{"formula": "the aqueous cleavage of the Ge-O bond of GeF3-OSi(OH)3 (a cluster model of a silicate of Ge) by H2O2 (keeping its O-O bond)", "case": "3 further explicit waters, etchant at 1 mol/L, an alternative to the lowest path found, associative path", "xc": "PBE0-D3(BJ)/SMD//B3LYP-D4", "remark": "this method missed its lab check; rough, as a constrained structure stands in for a saddle", "activation free energy at 25 °C (largest rise from the reactants or any earlier minimum) [kJ/mol]": 42.8}
{"formula": "the aqueous cleavage of the Si-N bond of Si(NHSiH3)3-NH2 (a cluster model of silicon nitride) by HO2⁻ (keeping its O-O bond)", "case": "3 further explicit waters, etchant at 1 mol/L, associative path", "xc": "ωB97M-V/C-PCM//B3LYP-D4", "remark": "this method missed its lab check; ωB97M-V's Si-N barriers are far below those from measured etch rates", "activation free energy at 25 °C (largest rise from the reactants or any earlier minimum) [kJ/mol]": 45.6, "per-bond log10 TST rate (rate in s⁻¹) for 1 M etchant at T = 25 °C": 4.8}
{"formula": "an O vacancy with added 2 H near the interface of amorphous ZrO2 on amorphous SiO2", "case": "0.3 Å into the amorphous ZrO2 from interface 1", "xc": "HSE", "remark": "one site in one model; the passivant doesn't stay bonded at the defect; the defect moves or rebonds away from this site", "M_tot (spin) for charge state +3 [μB]": 1, "Hirshfeld spin moment of the Zr atom carrying the most spin, charge state +3 [μB]": 0.48}
{"formula": "gaseous Ga(allyl)3", "case": "name: tris(allyl)gallium", "xc": "binary-encounter-Bethe (BEB) theory on Hartree-Fock orbitals with an ωB97M-V threshold", "remark": "this method missed its lab check", "total electron-impact ionization cross section at the peak [Å²]": 25.2}
{"formula": "HZO", "sg": "Pc, monoclinic", "case": "(V_O–V_O) defect complex, first O site with 2 Hf and 1 Zr neighbours (average 2.11 Å), second O site with 2 Hf and 2 Zr neighbours (average 2.19 Å), total moment 1 μB in the +3 charge state and 0 μB in the +2 state, +3 state in a metastable structure", "xc": "HSE", "remark": "one charge is never the lowest (negative U); the pair isn't bound at some charges; such barriers missed their lab check, and real ones can be far lower", "Marcus barrier height for electron trapping at the defect with charge +3 [eV]": 0.30}
{"formula": "protolytic elimination of HCl from RuCl4 + N2H4 to form Ru(NH2NH)Cl3 in the gas phase", "xc": "PBE0-D3(BJ)//ωB97X-D3(BJ)", "remark": "the same calculation in ωB97M-V missed its lab check on transition metals' reaction enthalpies; a ground state's spin is unsure", "ΔH of reaction at 298 K [kJ/mol]": -68.8}
{"formula": "the reaction SiBr3N(CH3)2* → SiBr2N(CH3)2* + Br* on Si-terminated Mo5Si3(110)", "xc": "rev-vdW-DF2", "remark": "not checked against measurements", "ΔE_r (each adsorbed species calculated separately) [eV]": -1.89}
{"formula": "monoclinic hafnium oxide", "case": "(F_O–Nb_Hf) defect complex, charge +1, spin 1/2, on the O site with 3 Hf at a mean 2.08 Å, about C1 symmetry, nucleus: F with 2 Hf at 2.13 to 2.25 Å and 1 Nb at 2.22 Å, part of the defect, 2.22 Å from the atom with the most spin", "xc": "r²SCAN on HSE06 geometries", "remark": "in a test radical the isotropic part was over 25% off the all-electron value", "isotropic ¹⁹F hyperfine coupling constant [MHz]": 26.2, "anisotropic ¹⁹F hyperfine constant b (A∥ = a + 2b) [MHz]": 23.2}
{"formula": "corundum (alumina)", "case": "(Hf_Al–H_i) defect complex, total magnetic moment 1 μB for q = +1 and 0 μB for q = 0", "xc": "HSE06 + one-dimensional multiphonon theory", "remark": "one charge is never the lowest (negative U); such values missed their lab check badly, and real capture can be far faster", "direct multiphonon-emission cross section for valence-band hole capture at room temperature, q = 0 [cm²]": 8e-18, "direct multiphonon-emission cross section for valence-band hole capture at 150 K, q = 0 [cm²]": 5.3e-18, "direct multiphonon-emission cross section for valence-band hole capture at 450 K, q = 0 [cm²]": 1.7e-17, "hole trapping coefficient at room temperature via direct multiphonon emission, trap charge state 0 prior to capture [cm³/s]": 6.4e-11, "local Arrhenius activation energy of the cross-section for capturing a hole at charge 0, near 300 K [eV]": 0.04}
{"formula": "bare (11-20) face of 4H-SiC", "case": "Si atom (bonded to 3 C and Cl) of intact adsorbed SiMe3Cl, at a coverage of 0.93/nm²", "xc": "r²SCAN ΔSCF on r²SCAN+rVV10 geometries", "remark": "its lab check passed, but had no case like this; at best metastable, as a reacted form is lower; less sure, as electrons probably drifted into a level that the hole pulls down", "E_B(Si 2p3/2) (adsorbate-free surface E_vac = 0, calibrated to one experimental line) [eV]": 107.16, "Si 2p3/2 chemical shift referenced to the substrate's own Si 2p3/2 line [eV]": 1.62, "Si 2p3/2 core-level shift from the substrate line (final-state part only) [eV]": 0.92}
{"formula": "m-Hf0.5Zr0.5O2 (-111) slab in vacuum (P21/c, 6 cation layers)", "case": "Hf and Zr in alternate planes, bare, doped with 1 Ce for Hf per 44 Å² cell, dopants in the second cation layer", "xc": "PBEsol on r²SCAN+rVV10 geometries", "remark": "not checked against measurements", "energy of solution per Ce ion, fluorite CeO2 taken up, monoclinic HfO2 given off [eV per Ce]": 0.790, "ΔE_vac(doped) − ΔE_vac(undoped) with ΔE_vac taken as dopant-side face minus far face [eV]": -0.04}
{"formula": "Σ13 (320)[001] symmetric tilt grain boundary in fcc Cu", "case": "elongated normal to the grain boundary at 0 K with transverse dimensions constrained, 50-site bicrystal of least width 3.6 Å, boundaries separated by 13 Å, 450 eV plane-wave cutoff, strain based on the clean bicrystal's length, positive values tensile", "xc": "r²SCAN", "σ_nn(ε = 0%) [GPa]": -1.1, "σ_nn(ε = 3%) [GPa]": 4.6, "σ_nn(ε = 6%) [GPa]": 9.1, "σ_nn(ε = 9%) [GPa]": 12.8, "σ_nn(ε = 12%) [GPa]": 15.6, "σ_nn(ε = 12.75%) [GPa]": 15.4}
{"formula": "ZnF2(110) with one added ZnF2 unit", "case": "ligand transfer F* + HCl → Cl* + HF, which hands Cl to the added Zn atom (originally bonded to 5 F), 1.65 nm² cell", "xc": "r²SCAN+rVV10", "remark": "the product has a lower form", "new Cl–Zn bond length in the product [Å]": 2.09}
{"formula": "initially bare monoclinic ZrO2(-111), then modified (O replaced by 2 Cl: 3.0 per nm²)", "case": "recoil ejection of ZrCl from the surface, kick along the outward normal to the group ZrCl as a whole with ligands that it shared with its neighbours, which has 4 Zr-O, 1 Zr-Cl and 1 Cl-Zr bonds to the surface and whose Zr lies 2.35 Å below the highest atom, 1.33 nm² cell at 0 K", "xc": "HSE06 on r²SCAN geometries", "remark": "not checked against measurements", "frozen-fragment dissociation energy for loss of neutral ZrCl [eV]": 18.86}
{"formula": "freestanding (100)-oriented HfO2 thin film 6 cation layers thick, cut from the ferroelectric orthorhombic Pca2_1 phase", "case": "polar axis: c, supercell: 1×2 (51 Å²), surfaces: bare, defects per supercell: 2 Sc_Hf + 1 V_O, dopant position: second cation layer", "xc": "r²SCAN+rVV10", "remark": "not checked against measurements", "average ECN of Sc": 5.35, "avg. bond length (Sc) [Å]": 2.087, "average Bader charge of Sc [e]": 2.09, "closest Sc···Sc contact distance [Å]": 3.66, "d_min(Sc–V_O) [Å]": 2.15, "mean change of the bond vectors well away from the dopants [Å]": 0.02}
{"formula": "amorphous InGaZnO4 of low density (5.53 g/cm³)", "case": "In atom (bonded to 5 O; to 6 O without the defect; 2.43 Å from the defect) at an O vacancy holding two H (charge 0; as two H on metals; the missing O was bonded to 3 In and 1 Ga; nearest metals Ga at 1.9 Å, In at 2.3 Å, In at 2.4 Å, In at 2.8 Å and Zn at 3.3 Å)", "xc": "HSE06 on r²SCAN geometries", "remark": "such values missed their lab check, which had only other elements; a learned potential made the glass; includes a lasting rearrangement of the glass", "¹¹⁵In quadrupole coupling C_Q (eQV_zz/h) [MHz]": -278}
{"formula": "O interstitial defect near the Al2O3–GaN(0001) interface", "case": "2.9 Å into amorphous Al2O3 from interface 2 (N face, (000-1), of GaN against Al2O3), bonded to 2 Al + 1 O at charge 0 and to 4 Al at charge -2", "xc": "HSE", "remark": "one site in one model; its depth differs with its charge; this method missed its lab check", "spacing of the (q/q−1) and (q+1/q) charge transition levels, U_eff = ε(q/q−1) − ε(q+1/q), at q = -1 [eV]": -0.51}
{"formula": "non-crystalline Ga-Zn oxide of metal composition Ga:Zn = 2:1", "case": "O atom (neighbours Ga at 1.86 Å (which has 5 O), Ga at 1.90 Å (5 O), Zn at 2.00 Å (5 O)), pristine, quenched model 1, 1 eV broadening, energies calibrated against the measured ZnO peak", "xc": "r²SCAN with a full core hole", "remark": "not checked against measurements; a learned potential made the glass", "σ_peak (O K-edge absorption, 1st of 2 peaks) [Mb]": 1.24, "maximum cross-section σ_max of O K-edge absorption peak 2 of 2 [Mb]": 0.89}
{"formula": "amorphous In-Ga oxide (In:Ga = 1:5)", "case": "Ga atom (neighbours O at 1.90, 1.94, 1.95, 2.17 and 2.33 Å; H at 1.58 Å; nearest metal Ga at 2.96 Å; 1.58 Å from the defect) at an O vacancy holding one H (charge -1; as H on metal; the missing O was bonded to 4 Ga; nearest metals Ga at 1.4 Å, Ga at 1.8 Å, Ga at 2.3 Å, Ga at 2.5 Å and Ga at 3.3 Å)", "xc": "r²SCAN ΔSCF", "remark": "not checked against measurements; a learned potential made the glass; it may ionize in a larger cell; metals trap two of the electrons, and in HSE06 such forms are almost never as stable as charge +1; without the cell's charged background, about 0.2 eV higher per unit of positive charge", "ΔE_B(Ga 2p) with respect to the pristine-film Ga average [eV]": -0.93}
{"formula": "H interstitial defect near the Al2SiO5–GaN(0001) interface", "case": "in a-Al2SiO5, 2.8 Å from interface 2 with the N face (000-1) of GaN, relaxed with 1 O bond(s) at charge +1 and 1 Al bond(s) at charge -1", "xc": "HISS", "remark": "one site in one model; not converged with the cell's size; its depth differs with its charge; the same calculation in HSE06 missed its lab check", "spacing of the (q/q−1) and (q+1/q) charge transition levels, U_eff = ε(q/q−1) − ε(q+1/q), at q = 0 [eV]": -3.38}
{"formula": "bilayer of GaSe-type GaInS2 (S-In-Ga-S from the bottom) on GaSe-type GaInS2 (S-Ga-In-S from the bottom) sliding from AbbA BaaB to AbbA CbbC stacking", "case": "stacking order: bottom → top, anions: uppercase", "xc": "optB86b-vdW", "remark": "not checked against measurements", "a (constrained to the monolayer lattice constant a_ML) [Å]": 3.724, "peak interlayer shear stress (out of AbbA BaaB stacking) [MPa]": 287}
{"formula": "non-crystalline In–Ga–Zn oxide with [In]:[Ga]:[Zn] = 10:1:1", "case": "O atom (bonded to 3 In and 1 Ga; 2.61 Å from the defect) at an O vacancy with one H 3.3 Å away (charge -1; as H on metal; the missing O was bonded to 2 Ga and 1 Zn; the metals nearest to the vacant site are Ga at 1.6 Å, In at 2.0 Å, Ga at 2.2 Å, Zn at 3.3 Å and In at 3.7 Å)", "xc": "LAK on r²SCAN geometries", "remark": "such values missed their lab check; a learned potential made the glass; it may ionize in a larger cell; metals trap two of the electrons, and in HSE06 such forms are almost never as stable as charge +1; includes a lasting rearrangement of the glass", "¹⁷O quadrupole coupling constant (C_Q) [MHz]": -3.63}
{"formula": "TiN(111) with a full NH adlayer extending the nitrogen sublattice", "case": "C atom (in C2H6Ga; bonded to 3 H and Ga; one of 2 alike) of the adsorbed product of the step N-H* + GaMe3 → N-GaMe2* + CH4, at a coverage of 1.08/nm²", "xc": "r²SCAN+rVV10", "remark": "an idealized termination; the product may have lower forms", "shortest C-H bond distance [Å]": 1.09, "maximum bond distance r_max(C–H) [Å]": 1.10, "carbon–gallium bond length [Å]": 2.00, "height z (z = 0 at the top heavy atom of the adsorbate-free surface) [Å]": 2.8}
{"formula": "(101)-oriented alpha-cristobalite SiO2 with 4.9 Q3 Si-OH surface sites per nm²", "case": "band of the bend of OH bonded to Si (mixed with the Si-O stretch of OH bonded to Si; motion of the slab's own bonds; the 2nd highest in wavenumber of 3 such; one mode per cell) at the reacting site before the step Hf-O-H* + TiCl4 → Hf-O-TiCl3* + HCl (earlier: HfCl4 binds at O-H and loses Cl as HCl, then H2O replaces the grafted group's Cl with OH, releasing HCl (three times)), 1.6 nm² surface cell", "xc": "GGA-PBEsol", "remark": "not checked against measurements", "out-of-plane IR intensity per cell [km/mol]": 5.5}